BN in F-43m, V_N–H_i complex, charge +1, spin 1/2, about C3v symmetry, nucleus: B with 4 N at 1.55 to 1.56 Å, 3.51 Å from the atom with the most spin, mean of 3 alike by PBEsol on HSE06 geometries → isotropic ¹¹B hyperfine coupling a 6.87 MHz, axial ¹¹B hyperfine coupling b (A∥ = a + 2b) 1.08 MHz, quadrupole coupling eQVzz/h of ¹¹B -0.08 MHz, net spin on the atom (in its Voronoi cell) 0.008 electrons